Calculations on the WOF(OH)₄²⁻ ion in water solution (octahedral, doublet) with ωB97M-V/SMD//B3LYP-D4 with no outer waters yield an intrinsic atomic orbital partial charge on tungsten of 1.91 e, an intrinsic atomic orbital (IAO) partial charge of the F ligand of -0.73 e, an average IAO charge per hydroxide ligand of -0.59 e, a net charge on the oxo O atom from IAO population analysis of -0.82 e, an IAO charge on the most positive H of 0.377 e and an integrated spin density on W of 0.94.